First-principles data

ωB97M-V//r2SCAN+rVV10 with a CCSD(T) cluster correction run on OH-covered SiO₂ (101) surface (α-cristobalite model) with 4.9 (Si-O)3Si-OH groups per nm², etch step (*NH)(*O)2SiF + H2O(g) → (*O)2SiF(OH) + *NH2 (H2O breaking the Si-N back bond; NH in place of one of the site's O neighbours), surface area of 1.63 nm² per cell (remark: not checked against measurements) finished: E_ads before reaction (negative = bound) = -0.53 eV